Computed values

Crystal & Space group & System & Theory & Lattice parameter along the a axis [Å] & Lattice parameter c [Å] & Density [g/cc] & Average nearest-neighbour interatomic distance [Å] & Shortest O–X distance (X in the first shell) [Å] & Longest O–neighbour distance in the first coordination sphere [Å] & experimental value \\
\hline
rutile tungsten(IV) oxide & P42/mnm & at p = 4.5 GPa & r2SCAN meta-GGA & 4.958 & 2.671 & 10.92 & 1.960 & 1.960 & 2.043 & WO2 (monoclinic, P21/c) at ambient pressure: density = 10.82 g/cm³ (X-ray density) \\